Calculated properties

Ba<sub>2</sub>Pd<sub>3</sub> (Cmce, orthorhombic)
functional: r²SCAN
density: 7.75 g/cm³
energy above competing phases: -2 meV/atom
cohesive energy: 3.90 eV/atom
states at Fermi level: 0.22 per eV per atom

Pt<sub>15</sub>Zn<sub>13</sub>Al<sub>4</sub> (P4mm, tetragonal), slab: large
functional: RPBE
remark: +3.74 eV and +3.73 eV on other faces
adsorption energy of C by RPBE: 3.15 eV

Sc<sub>2</sub>IF<sub>5</sub> (P4/mmm, tetragonal)
functional: r²SCAN
hole self-trapping energy: 0.55 eV
depth of the self-trapped hole's level: 1.55 eV
hole hopping barrier: 0.01 eV

cubic nickel diarsenide
functional: LDA
magnetic moment: 0.00 μB per atom

Li3Sr4CuAs4 (P63/mmc), (20-21) surface
functional: r2SCAN+rVV10
surface energy: 0.87 J/m²

(0 0 1)-oriented NiCu<sub>2</sub>Be<sub>2</sub> surface (I4/mmm, tetragonal)
functional: r²SCAN
remark: on (001), next to Be and Cu
energy of H2's fragments side by side in r2SCAN: -0.49 eV

(0 1 1)-oriented CrW<sub>2</sub>N<sub>3</sub> surface (Cmcm, orthorhombic)
functional: r²SCAN
surface energy: 2.12 J/m²

IrHgIn<sub>2</sub> (P4<sub>2</sub>/mnm, tetragonal)
functional: r2SCAN+rVV10
magnetic moment: 0.00 μB per atom

Th<sub>6</sub>Zr<sub>21</sub>C<sub>26</sub> (Fm-3m, cubic)
functional: PBEsol
shear modulus: 135 GPa
Young's modulus: 328 GPa

Sm<sub>6</sub>Ge<sub>2</sub>RuS<sub>14</sub> (P3, trigonal)
functional: PBEsol
energy to lift an f electron into the empty bands, in the Hubbard-I limit: 6.7 eV

SnSb3S3Br5 (P1)
functional: r2SCAN+rVV10
density: 4.81 g/cm³
cohesive energy: 2.92 eV/atom

Sn2GeMo3O12 (Pnma)
functional: r²SCAN
volume: 17.4 Å³ per atom